## SnBiSe3(010) surface [P2_1/m], slab thickness = 8.1 Å
MS1 results
remark: doubtful: it includes the strain energy of another functional's geometry
surface energy σ: 0.2 J/m^2

## Zr5Te4(001) surface [I4/m], slab thickness = 3.8 Å
HISS results
remark: doubtful: the gap is so narrow that the bands may be crossed or inverted
theoretical smallest direct gap: 0.118 eV

## Ag5Al7 [P2/m], neutral antisite Ag on the Al sublattice (AgAl) (next to 2 Ag and 10 Al), simulation box of 24 atoms
PBEsol results
average DOS within approximately ±0.4 eV of the Fermi level: 0.326 states/eV per atom

## Mg6Sc6ZrTi2 [Fmmm]
r2SCAN results
mean interatomic distance between titanium and its 12 nearest neighbouring atoms: 3.117 Å

## Ga2MnWO8 [Cmmm]
LDA results
largest local magnetic moment (spin contribution): 2.599 μB

## BiAlO3, (001) slab, about 10 Å thick, orientation given in the ordered crystal's axes, with lanthanum in place of the outermost bismuth
PBEsol results
ionisation energy: 5.4 eV

## CaPtGeSi2 [I4mm], (100) surface, 10.7 Å film
r2SCAN results
E_vac − E_F: 4.1 eV

## InCu3Ga4O8 [Pmm2], neutral antisite In on the Ga sublattice (InGa) (site 1 of 2), 32-atom supercell, elemental reference states
PET-OMAD-S (machine-learned potential) results
E_f: 1.5 eV

## TiMoSe2Te2 [C2/m]
vdW-DF2 results
atomic volume: 27 A^3/atom

## cinnabar-type CdTe [P3_121], substitutional Pb impurity at the Cd site (PbCd), 1 in every 12 substituted
r2SCAN results
unit-cell edge length a: 4.559 Å
c-axis lattice parameter: 10.62 Å
mean dopant-site bond length (CN = 4): 3.160 Å
volume change per atom: 0.751 %

## Ta3RhCo8 [P2/m], substitutional Nb impurity at the Ta site (NbTa) (next to 10 Co and 2 Rh), 1 in every 6 substituted
HSE06 results
substitution energy: 0.4 eV

## Mg2IrAl3(10-10) surface [P6_3/mmc], slab thickness = 9.1 Å
r2SCAN+D3(BJ)-ATM results
E_vac − E_F: 3.9 eV

## InSiTe3 [C2/m], 2D sheet, layer count 2
rVV10 results
energy of cleavage: 0.3 J/m^2

## HMnCl3 [P-1]
rVV10 results
remark: not the ground state
shear modulus (VRH average): 8.82 GPa
Young's modulus E in the Hill approximation: 22.69 GPa
largest local magnetic moment (spin contribution): 4.447 μB
isotropic Poisson ratio (VRH): 0.286

## ScTaGa(100) surface [P4/nmm], slab thickness = 9.7 Å
HSE06 results
E_vac − E_F: 3.6 eV

## Y3ZrO [R-3m], substitutional Ti impurity at the Zr site (TiZr), 1 in every 7 substituted
HSE06 results
remark: doubtful: it includes the strain energy of another functional's geometry
substitution energy: -1.6 eV

## Ca2Pt7CuP3 [I-4m2]
PBEsol results
average DOS within approximately ±0.4 eV of the Fermi level: 0.440 states/eV per atom

## BZrN2Cl [I-4m2], C substituting for N, 1 in 10
PBEsol results
total spin moment m_s of the cell: 0.999 μB
largest local magnetic moment (spin contribution): 0.302 μB

## Mn3Al4 [I4/mmm], Cu substituting for Mn (8-fold site), 1 in 15
r2SCAN results
remark: doubtful: the cells may be in different spin or electronic states, so their differences needn't come from the stated change
average DOS within approximately ±0.4 eV of the Fermi level: 0.507 states/eV per atom
spin polarization P close to the Fermi level: -37.56 %
total spin moment m_s of the cell: 42.58 μB

## ZrS3, 2D sheet
HSE06 results
ionisation energy: 6.7 eV

## MgPb2SSe2(010) surface [Imm2], slab thickness = 11.8 Å
HISS results
ionisation energy: 4.7 eV

## Ti2B [C2/m]
r2SCAN results
ΔE_f: -0.6 eV atom⁻¹

## α-TiAu, substitutional Ga impurity at the Ti site (GaTi), 1 in every 16 substituted
r2SCAN results
substitution energy: 0.7 eV

## CuInSbS4 [Imma]
PBEsol results
ΔE_f: -0.4 eV atom⁻¹

## HfGe3Si2N8 [C2/m], neutral Si-on-Ge antisite (6-fold site), 28-atom cell
mTASK results
theoretical largest gap near E_F: 1.843 eV
theoretical E_LUMO − E_HOMO: 1.843 eV

## Ta3Ru4Cu [Pmmm], neutral Cu monovacancy (VCu), simulation box of 32 atoms
PBEsol results
average DOS within approximately ±0.4 eV of the Fermi level: 0.461 states/eV per atom

## Zr2O [P-3m1], substitutional N impurity at the O site (NO), 1 in every 9 substituted
rMS-RPBEl results
average DOS within approximately ±0.4 eV of the Fermi level: 0.367 states/eV per atom

## Ti2Rh9Zn [P4/mmm], neutral Zn vacancy, 48-atom cell
r2SCAN results
average outward breathing displacement of the defect's nearest neighbours: -0.035 Å
largest atomic shift in the host crystal: 0.045 Å

## LaPbSbO6(11-20) surface [P312], slab thickness = 8.2 Å
HISS results
remark: doubtful: it includes the strain energy of another functional's geometry
surface energy σ: 1.3 J/m^2

## Au4Ag5In [C2/m], (100) surface, 14.5 Å film
HSE12 results
average DOS within approximately ±0.2 eV of the Fermi level: 0.244 states/eV per atom

## Ca2Rh3AlSi4 [P-4m2], neutral Ca monovacancy (VCa), simulation box of 30 atoms
r2SCAN+SOC results
average DOS within approximately ±0.4 eV of the Fermi level: 0.487 states/eV per atom

## K2IrF6 [P-3m1], neutral H interstitial, 27-atom cell
r2SCAN results
largest atomic shift in the host crystal: 0.368 Å